Within r2SCAN+rVV10, Ba₄PN [P2/m] is found to have a stiffness coefficient c11 of 41.4 GPa, a stiffness coefficient c12 of 13.2 GPa, a stiffness coefficient c13 of 4.2 GPa, a stiffness coefficient c22 of 36.2 GPa, a stiffness coefficient c23 of 4.7 GPa and a stiffness coefficient c33 of 29.9 GPa. Ag₃(PF₆)Br₂ [C2/m] was studied in r2SCAN shifted to the HSE06 gap, where its long-wavelength refractive index equals 1.77, its optical dielectric constant equals 3.12, its n at 589 nm equals 1.80, its long-wavelength birefringence equals 0.096, its Δn(589 nm) equals 0.109 and its Abbe value equals 30. Within r2SCAN+U, Fe₆Ti₄O₁₅ [P-1] is found to have a hole effective mass at 9 degrees from the crystallographic a direction of 8.8 m₀ and a hole effective mass mh* at 17° from the b* axis of 19 m₀. Sc3PdIn3Ge2 [P-62m] was studied in DFT (r2SCAN), where its V/N equals 20 Å³/atom. Within DFT (r2SCAN), ScAl₅ [Cmmm] is found to have a ΔEf of -0.3 eV/atom. Within r2SCAN+rVV10 shifted to the HSE06 gap, C15H18N4O2 [P-1] is found to have a direct optical absorption onset E_onset at 1 μm⁻¹ of 4.64 eV, a computed offset of the absorption onset above the band gap of 0.04 eV, a direct optical absorption onset E_onset at 10 μm⁻¹ of 4.77 eV, a direct optical absorption coefficient α at λ = 589 nm of 0.00 per μm and an ideal solar conversion efficiency of a 0.5 micron thick PV cell without phonon-assisted absorption of 0.0 %. CaNi₆Si₄ [P-6m2] was studied in DFT (r2SCAN), where its mean Ca Bader volume equals 11.7 Å^3, its mean Ni Bader volume equals 12.4 Å^3 and its mean Si Bader volume equals 12.8 Å^3. Within DFT (r2SCAN), NbVCrRu [P4mm] is found to have a main component Vzz of the EFG tensor at Nb of 0.68 ×10²¹ V/m², an asymmetry parameter of the electric field gradient at Nb of 0.00, an absolute value of eQV_zz/h at the niobium nucleus of 5.27 MHz, a max. NQR freq. (Nb) of 0.879 MHz, a main component Vzz of the EFG tensor at V of -1.07 ×10²¹ V/m² and an asymmetry parameter of the electric field gradient at V of 0.00.